Calculated properties

- ordered LiSrAs<sub>0.25</sub>P<sub>0.75</sub> (No. 6): LDA (remark: doubtful: it includes the strain energy of another functional's geometry) energy of mixing from LiSrAs and LiSrP in the Pnma structure 1.823 meV/atom
- ordered LiSrAs<sub>0.75</sub>P<sub>0.25</sub> (No. 6): B3LYP (remark: doubtful: it includes the strain energy of another functional's geometry) energy of mixing from LiSrAs and LiSrP in the Pnma structure 2.091 meV/atom